Calculated properties

hybrid DFT (HSE06) run on wurtzite-type ZnS with magnesium substituted on 8.33% of the cation sites, stress-free, Zn44Mg4S48 SQS supercell, one configuration (remark: not checked against measurements) finished: static permittivity perpendicular to c (at fixed strain) = 7.95, static permittivity along c (at fixed strain) = 8.47, optical permittivity perpendicular to c = 4.95, optical permittivity along c = 5.04
DFT (r2SCAN) run on (Li, Ta)-codoped w-AlN with Li on 4.17% and Ta on 4.17% of cation sites, stress-free, Al44Li2Ta2N48 SQS supercell, one configuration finished: static permittivity perpendicular to c (at fixed strain) = 8.22, static permittivity along c (at fixed strain) = 10.30
DFT (r2SCAN) run on (Li, Ti)-codoped w-AlN with Li on 2.08% and Ti on 4.17% of cation sites, stress-free, Al45Ti2LiN48 SQS supercell, one configuration finished: static permittivity perpendicular to c (at fixed strain) = 8.19, static permittivity along c (at fixed strain) = 9.92
hybrid DFT (HSE06) run on (Mg, V)-codoped w-AlN with Mg on 4.17% and V on 2.08% of cation sites, stress-free, Al45Mg2VN48 SQS supercell, one configuration finished: static permittivity perpendicular to c (at fixed strain) = 8.12, static permittivity along c (at fixed strain) = 9.76
DFT-LDA run on wurtzite GaN with Ca on 12.5% of the cation sites and Si on 12.5% of the cation sites, stress-free, one quasi-random Ga36Ca6Si6N48 cell (remark: not checked against measurements) finished: static permittivity perpendicular to c (at fixed strain) = 10.66, static permittivity along c (at fixed strain) = 11.34
DFT-LDA run on wurtzite-type AlN with ytterbium substituted on 25% of the cation sites, stress-free, Al36Yb12N48 SQS supercell, one configuration finished: static permittivity perpendicular to c (at fixed strain) = 9.43, static permittivity along c (at fixed strain) = 12.13
hybrid DFT (HSE06) run on wurtzite AlN with Mg on 8.33% of the cation sites and Ta on 4.17% of the cation sites, stress-free, one quasi-random Al42Mg4Ta2N48 cell finished: static permittivity perpendicular to c (at fixed strain) = 8.08, static permittivity along c (at fixed strain) = 9.80
DFT (PBEsol) run on wurtzite AlN co-doped with 25% Mg and 25% Zr on the cation sublattice, with the dopants filling adjacent basal planes one after another, variable-cell relaxation to zero stress, Al24Mg12Zr12N48 supercell finished: static permittivity perpendicular to c (at fixed strain) = 10.83, static permittivity along c (at fixed strain) = 12.05
DFT-LDA run on wz-Al0.67Sc0.33N with O impurities on 12.5% of anion lattice sites, compensated by vacancies on 4.17% of cation lattice sites, stress-free, Al30Sc16N42O6 SQS supercell, one configuration finished: static permittivity perpendicular to c (at fixed strain) = 9.42, static permittivity along c (at fixed strain) = 13.65
DFT (PBEsol) run on wz-Al0.75Sc0.25N with Zr and compensating vacancies on 6.25% and 2.08% of the cation lattice sites, respectively, (0001) film, in-plane biaxial strain +2%, a single quasi-random Al32Sc12Zr3N48 configuration (remark: not checked against measurements) finished: static permittivity perpendicular to c (at fixed strain) = 10.52, static permittivity along c (at fixed strain) = 19.60
r2SCAN+rVV10 run on wurtzite-type AlN with yttrium on 16.7% of the cation sites, segregated to every second (0001) plane, variable-cell relaxation to zero stress, Al40Y8N48 supercell finished: static permittivity perpendicular to c (at fixed strain) = 9.32, static permittivity along c (at fixed strain) = 10.31
DFT-LDA run on wurtzite AlN with B on 16.7% of the cation sites and Lu on 16.7% of the cation sites, stress-free, one quasi-random Al32B8Lu8N48 cell finished: static permittivity perpendicular to c (at fixed strain) = 10.73, static permittivity along c (at fixed strain) = 12.55
DFT-LDA run on wurtzite AlN with Mg on 8.33% of the cation sites and Si on 8.33% of the cation sites, (0001) film at 0% biaxial strain, one quasi-random Al40Mg4Si4N48 cell (remark: not checked against measurements) finished: static permittivity perpendicular to c (at fixed strain) = 8.26, static permittivity along c (at fixed strain) = 9.73
DFT-LDA run on wurtzite-type Al0.75Sc0.25N with gadolinium substituted on 4.17% of the cation sites, stress-free, Al34Sc12Gd2N48 SQS supercell, one configuration finished: static permittivity perpendicular to c (at fixed strain) = 9.83, static permittivity along c (at fixed strain) = 13.12
DFT-LDA run on wurtzite AlN with Ca on 8.33% of the cation sites and Ti on 8.33% of the cation sites, (0001) film at +3% biaxial strain, one quasi-random Al40Ca4Ti4N48 cell (remark: not checked against measurements) finished: static permittivity perpendicular to c (at fixed strain) = 9.99, static permittivity along c (at fixed strain) = 13.14
DFT (PBEsol) run on wurtzite AlN:Y with 25% cation substitution and Y columns running along the c axis, variable-cell relaxation to zero stress, Al36Y12N48 supercell finished: static permittivity perpendicular to c (at fixed strain) = 10.63, static permittivity along c (at fixed strain) = 12.63